{"compound": "gas-phase dissociative electron attachment e⁻ + GeMe3(NiPr2) → GeMe3⁻ + NiPr2", "method": "ωB97M-V//ωB97X-D3(BJ)", "remark": "not checked against measurements", "thermochemical threshold E_th(0 K) [eV]": 1.91}
{"compound": "N_O defect near the interface between amorphous SiO2 and the amorphous InGaZnO4 beneath it", "system": "1.3 Å from interface 1 on the amorphous InGaZnO4 side", "method": "DFT (r2SCAN)", "remark": "one site in one model; one charge is only metastable; includes a wider rearrangement of the stack; a lower state of another sort isn't counted; an unsure charge correction; its depth differs with its charge; the same calculation in HSE06 missed its lab check", "trap energy E_T − E_V for the +6/+5 transition, with respect to the a-InGaZnO4 valence band [eV]": -1.81}
{"compound": "reaction Pt(CH3)3(Cp)* → Pt(CH2)(CH3)2(Cp)* + H* on Si-terminated PtSi(011) (axes b < a < c) precovered with 2.5 H per nm²", "system": "lateral cell area: 1.58 nm²", "method": "harmonic transition-state theory on RPBE//rev-vdW-DF2", "remark": "may be too fast, as any rise to the separated fragments isn't counted; the reactant is unbound in this method, so this means little", "log10(k_1/s⁻¹), forward step, T = 200 °C": -0.6, "log10(k_1/s⁻¹), forward step, T = 300 °C": 1.6, "log10(k_1/s⁻¹), forward step, T = 400 °C": 3.1}
{"compound": "the reaction H2O2* → 2 OH* on Rh(111) precovered with 1.9 (Cp) per nm²", "system": "1.57 nm² cell", "method": "RPBE//rev-vdW-DF2", "intrinsic activation energy of the surface step, from the adsorbed reactant [eV]": 0.04, "reverse reaction barrier with respect to separately adsorbed products [eV]": 2.48}
{"compound": "OH⁻-induced rupture of the Si–Si bond in the model SiGe cluster Si(OH)3-Si(SiH3)2GeH3 in water", "system": "3 added explicit waters, c(etchant) = 1 mol/L, along the associative path", "method": "PBE0-D3(BJ)/SMD//B3LYP-D4", "remark": "this method missed its lab check; in ωB97M-V/SMD it lies below a neighboring minimum, so is no barrier from that side", "G(TS2) − G(separated reactants) for the Si–Si bond-breaking step at 25 °C [kJ/mol]": 9.3}
{"compound": "HCl-modified (3.4 nm⁻²) reconstructed a-Si3N4 surface with NH2 and NH", "system": "recoil ejection of Cl from the surface, kick along the outward normal to the Cl atom, which has no covalent bonds to the surface and lies 1.36 Å below the highest atom, 1.16 nm² cell at 0 K", "method": "RPBE on r²SCAN geometries", "remark": "not checked against measurements; it's an ion on the surface but leaves neutral, so this includes moving an electron; a learned potential made the glass", "unrelaxed removal energy of neutral Cl (all atoms fixed) [eV]": 4.89}
{"compound": "gaseous Ti(OMe)4", "system": "name: tetramethoxotitanium", "method": "G0W0@ωB97X-D3(BJ)//ωB97X-D3(BJ)", "remark": "not checked against measurements", "ionisation energy of occupied level 1, counted from the highest, degenerate levels grouped [eV]": 10.1, "ionisation energy of occupied level 2, counted from the highest, degenerate levels grouped [eV]": 10.9, "ionisation energy of occupied level 3, counted from the highest, degenerate levels grouped [eV]": 11.3, "ionisation energy of occupied level 4, counted from the highest, degenerate levels grouped [eV]": 15.0, "ionisation energy of occupied level 5, counted from the highest, degenerate levels grouped [eV]": 15.3, "ionisation energy of occupied level 6, counted from the highest, degenerate levels grouped [eV]": 15.3}
{"compound": "HCOOH* → COOH* + H* on Ru(0001) precovered with 1.3 hfac nm⁻²", "system": "1.59 nm² cell, hfac: hexafluoroacetylacetonate", "method": "harmonic transition-state theory on RPBE//rev-vdW-DF2", "remark": "any barrier to entering the layer is left out", "base-10 logarithm of the reaction probability per incident gas molecule at 300 °C, if not blocked by the layer": -7.0}
{"compound": "Cu", "space_group": "#225", "system": "periodically ordered alloy containing 1 Bi_Cu per 16 Cu lattice sites, neutral Cu15Bi cell of space group Im-3m, uniaxial tension along [110], other stress components relaxed", "method": "DFT (r2SCAN)", "transverse strain ε_⊥ orthogonal to [001] and the load under an applied tensile strain of 1% [%]": 0.1, "transverse strain ε_⊥ orthogonal to [001] and the load under an applied tensile strain of 2.5% [%]": 0.4, "transverse strain ε_⊥ orthogonal to [001] and the load under an applied tensile strain of 5% [%]": 0.8, "transverse strain ε_⊥ orthogonal to [001] and the load under an applied tensile strain of 6.2% [%]": 1.1, "transverse strain ε_⊥ orthogonal to [001] and the load under an applied tensile strain of 6.9% [%]": 1.3, "transverse strain ε_⊥ orthogonal to [001] and the load under an applied tensile strain of 7.5% [%]": 1.5}
{"compound": "3C-GaP", "system": "nitrogen–sulfur defect pair (N_P–S_P), charge 0, spin 1/2, about Cs symmetry, nucleus: Ga with 3 P at 2.34 to 2.35 Å and 1 S at 2.40 Å, 4.31 Å from the atom with the most spin", "method": "hybrid DFT (HSE06)", "remark": "this charge is never the stable one", "N↑ − N↓ in the atom's Voronoi cell [electrons]": 0.038, "N_s↑ − N_s↓ in the atom's PAW sphere [electrons]": 0.012, "net p-electron spin within the atom's projector augmented-wave sphere [electrons]": 0.018, "d-projected spin magnetization within the atom's PAW sphere [electrons]": 0.003}
{"compound": "SiCl2I2(ads) on HfSi(210) (Si-term., b < c < a)", "method": "optB88-vdW//rev-vdW-DF2", "remark": "the same calculation in rev-vdW-DF2 missed its lab check on binding energies; a pose with a barely broken bond is lower; some starts fell apart, so it may be short-lived", "harmonic-oscillator adsorption free energy at 10 Pa, 200 °C [eV]": -1.09, "harmonic-oscillator adsorption free energy at 10 Pa, 300 °C [eV]": -0.82, "harmonic-oscillator adsorption free energy at 10 Pa, 400 °C [eV]": -0.56}
{"compound": "diamond (C)", "system": "substitutional palladium, charge +1, spin 1/2, about C3v symmetry, nucleus: C with 4 C at 1.52 to 1.54 Å, 3.64 Å from the atom with the most spin, mean of 3 alike", "method": "r²SCAN on HSE06 geometries", "remark": "in a test radical the isotropic part was over 25% off the all-electron value", "isotropic ¹³C hyperfine coupling constant [MHz]": 10.0, "axial component b of the carbon-13 hyperfine tensor (A∥ = a + 2b) [MHz]": 1.54}
{"compound": "Si(100)-(2×1), with one F on each dimer atom", "system": "etch step (*Si)2(*SiF)SiF + NF3(g) → (*Si)(*SiF)SiF2 + *Si(NF2) (NF3 breaking the Si-Si back bond), 1.18 nm² cell", "method": "HSE06-D3(BJ)//r²SCAN+rVV10", "remark": "not checked against measurements", "initial-state adsorption energy E_ad (negative for binding) [eV]": -0.12, "relative energy of the product at the best site found (separated reactants as zero) [eV]": -2.01}
{"compound": "SiH3Cl on NiSi(111) (Ni/Si termination) precovered by 1,4-diisopropyl-1,4-diazabutadiene at 0.6 per nm²", "system": "1.54 nm² cell, iPr-dad: 1,4-diisopropyl-1,4-diazabutadiene", "method": "RPBE//rev-vdW-DF2", "remark": "the same calculation in rev-vdW-DF2 missed its lab check on clean surfaces; an adsorbed state may be short-lived", "adsorption energy ΔE_ads (exothermic negative) [eV]": 0.10}
{"compound": "orthorhombic HfSi2", "space_group": "#63", "method": "RPBE on rescaled r²SCAN geometries", "bulk N(E_F) [states/(eV atom)]": 0.244}
{"compound": "θ-Al2O3", "space_group": "#12", "system": "scandium–vacancy pair moving on the aluminum sublattice, path: the lowest for long-range travel along one line, charge -3", "method": "hybrid DFT (HSE06)", "remark": "a rival form or path lies close; not checked against measurements", "pressure derivative of the migration barrier, dE_m/dP [Å3]": 0.9, "rate of change of the diffusion barrier with equibiaxial tensile strain in the (001) plane [meV/%]": -26, "strain derivative of the migration barrier for uniaxial stress along [100] (tensile strain positive) [meV/%]": 73}
{"compound": "gaseous Cu(acac)(NMe3)⁺", "system": "doublet, cation of: (acetylacetonato)(trimethylamine)copper", "method": "ωB97X-D3(BJ)", "minimum Cu–O distance between central atom and ligand [Å]": 1.812, "longest Cu–O distance from the central atom to a ligand [Å]": 1.877, "internuclear separation R(Cu–N) [Å]": 1.954, "N-Cu-O bond angle (min.) [degrees]": 99, "maximum N–Cu–O valence angle [degrees]": 162, "angle between two Cu–O bonds [degrees]": 99}
{"compound": "hydroxylated rutile SnO2(110) with 4.7 terminal OH and 4.7 bridging OH per nm²", "system": "reaction O-H* + SnMe(NMe2)3 → O-SnMe(NMe2)2* + HNMe2 (first ligand exchange), lateral cell area of 1.29 nm²", "method": "r²SCAN+rVV10", "remark": "sensitive to the slab's thickness", "change in zero-point energy on adsorption, before reaction [eV]": 0.00, "zero-point energy correction to the reaction energy from the separated reactants to the separated products [eV]": 0.02}
{"compound": "orthorhombic TiSi2", "space_group": "#70", "system": "self-supporting film (orientation (010), thickness 0.62 nm), a < b < c, 9 atomic layers thick, both surfaces Si-terminated and cut 0.72 Å above the next Ti layer, ordered O adlayer of 4.9 atoms/nm² on the top surface", "method": "DFT (r2SCAN)", "DOS(E_F) normalised by the number of atoms in the conductor [states/(eV atom)]": 0.348}
{"compound": "amorphous In-Ga oxide (In:Ga = 1:2)", "system": "O atom (bonded to 3 In and 1 Ga; 3.61 Å from the defect) at interstitial H (charge +1; as a hydroxyl; nearest metals Ga at 2.3 Å, Ga at 2.4 Å, In at 2.5 Å, Ga at 3.0 Å and In at 3.0 Å)", "method": "LAK on r²SCAN geometries", "remark": "such values missed their lab check; a learned potential made the glass", "C_Q(¹⁷O) [MHz]": -1.34}
{"compound": "rutile GeO2", "space_group": "P42/mnm", "system": "Fe on Ge's site, charge -1, spin 5/2, about D2h symmetry, nucleus: Fe with 6 O at 1.96 to 1.99 Å, part of the defect and with the most spin", "method": "DD-PBE0 on HSE06 geometries", "N↑ − N↓ in the atom's Voronoi cell [electrons]": 4.307}
{"compound": "Hf0.5Zr0.5O2 in the polar orthorhombic Pca2_1 structure with Se substituted on 3.12% of the anion sites", "system": "stress-free, one SQS (Hf16Zr16O62Se2), homogeneous switching, polar layers become spacers and spacers become polar", "method": "r²SCAN+rVV10", "remark": "not checked against measurements", "switching barrier E_b [meV per formula unit]": 108.4, "relative energy of the reversed state (initial state = 0, dopants not redistributed) [meV per formula unit]": 49.7, "P_s along c (ΔP/2) [μC/cm2]": 58.4}
{"compound": "diffusion of the interstitial H along the Σ5 (310)[001] symmetric tilt grain boundary in fluorite CoSi2", "method": "DFT (r2SCAN)", "remark": "not checked against measurements", "segregation energy relative to the same defect in bulk CoSi2 (negative = favourable) [eV]": -0.84}
{"compound": "amorphous Zn2SiO4 network", "system": "reaction Zn-O + HCl → Zn-Cl + H-O of one molecule with one Zn-O bond, single 2.04 Å bond chosen for low E_TS, 5 O around the attacked Zn, 1 Si and 2 Zn around the leaving O, whose other bonds make 104° and 125° with this one", "method": "r²SCAN+rVV10", "remark": "this method missed its lab check on reaction energies; a learned potential made the glass; other bonds change too; the search is unsure in glasses with a metal; the molecule falls apart with no barrier; includes a settling of the glass itself", "reaction free energy (25 °C, 1 bar of each gas) [eV]": -1.17, "reaction free energy (400 °C, 1 bar of each gas) [eV]": -0.60, "reaction free energy (900 °C, 1 bar of each gas) [eV]": 0.14}
{"compound": "amorphous Ga-Zn oxide (Ga:Zn = 1:5)", "system": "Zn atom (bonded to 3 O and 1 H; to 4 O without the defect; 1.64 Å from the defect) at an O vacancy holding two H (charge 0; as two H on metals; the missing O was bonded to 4 Zn; nearest metals Zn at 1.6 Å, Zn at 2.1 Å, Zn at 2.1 Å, Zn at 2.7 Å and Zn at 3.5 Å)", "method": "LAK on r²SCAN geometries", "remark": "such values missed their lab check; a learned potential made the glass; includes a lasting rearrangement of the glass", "⁶⁷Zn quadrupole coupling C_Q (eQV_zz/h) [MHz]": 15.8}
{"compound": "amorphous Si2N2O", "system": "one H2O molecule, at one cell's bottleneck, in a ring of 6 Si, 4 N and 2 O atoms, centred 1.89 Å from the nearest atom of the undisturbed glass, closest contact H to O 1.29 Å", "method": "transition-state theory on r²SCAN+rVV10", "remark": "not checked against measurements; a learned potential made the glass; may hold only below about 10^2 Pa; for the intact gas, which may also react with the glass; uncertain by an order of magnitude or more; a real film may be far more permeable", "base-10 logarithm of the gas permeability of that cell in mol/(m·s·Pa) at 25 °C in the dilute limit": -64.3}
{"compound": "amorphous La2O3", "system": "reaction La-O + NH3 → La-NH2 + H-O of one molecule with one La-O bond, at one 2.36 Å bond picked as typical, with the attacked La bonded to 6 O, and the leaving O to 4 La at angles of 100°, 120° and 133° to the bond", "method": "PBE0-D3(BJ) on r²SCAN+rVV10 geometries", "remark": "not checked against measurements; a learned potential made the glass; other bonds change too; the search is unsure in glasses with a metal", "encounter complex energy relative to the infinitely separated molecule and glass [eV]": 0.15}
{"compound": "a-HfO2 surface at a coverage of 6.7 F atoms per nm²", "system": "band of the Hf-F stretch of F bonded to two Hf (3 modes per cell), A_cell = 1.2 nm²", "method": "rev-vdW-DF2", "remark": "one small patch, and a learned potential made the glass", "mean internuclear distance r of the bonds taking part in the stretch [Å]": 2.094}
{"compound": "α-cristobalite SiO2(101) with 4.9 single silanols per nm²", "system": "band of the bend of OH bonded to Hf and Si (one mode per cell) at the reacting site before the step O-HfBr3* + H2O → O-HfBr2(OH)* + HBr (earlier: HfBr4 binds at O-H and loses Br as HBr), 1.6 nm² cell", "method": "DFT (PBEsol)", "remark": "not checked against measurements", "integrated IR absorption intensity per cell, polarised along the surface normal [km/mol]": 110}
{"compound": "the reaction Mo(CH2CHCH2)Cp(CO)2* → Mo(CH2CHCH2)(CO)2* + (Cp)* on Mo(321) precovered with 10.8 O per nm²", "system": "1.67 nm² cell", "method": "r²SCAN+rVV10//rev-vdW-DF2", "remark": "the same calculation in rev-vdW-DF2 missed its lab check on clean surfaces' barriers; an adsorbed state may be short-lived; it may split as it lands; the barrier may be far too high, as the path may not begin at the reactant's lowest pose; the layer rearranges into a higher form than its reference, and a lower one may exist; the path may rise further; only an estimate, as no saddle converged", "intrinsic activation energy of the surface step, from the adsorbed reactant [eV]": 0.91}
{"compound": "single C atom on free-standing single-layer 1H-MoS2 with a monovacancy in the upper S plane", "system": "site reached from the underside", "method": "r²SCAN+rVV10", "remark": "bonds of the sheet break open", "total spin moment M_s [μ_B]": 0.00}
{"compound": "otherwise clean InN(10-10) surface", "system": "reaction Al(CH3)2* + H* → AlCH3* + CH4(g) (elimination from an adsorbed fragment; the group's CH3 leaves with the other site's H) at two bonded surface atoms (In-H and N-Al(CH3)2), lateral cell area of 1.61 nm²", "method": "transition-state theory on r²SCAN+rVV10", "remark": "not checked against measurements; the surface rearranged as it relaxed", "base-10 logarithm of the rate constant (s⁻¹) at 400 °C, with the start of the path as the reference state": 2.2, "base-10 logarithm of the rate constant (s⁻¹) at 550 °C, with the start of the path as the reference state": 4.2, "base-10 logarithm of the rate constant (s⁻¹) at 700 °C, with the start of the path as the reference state": 5.7}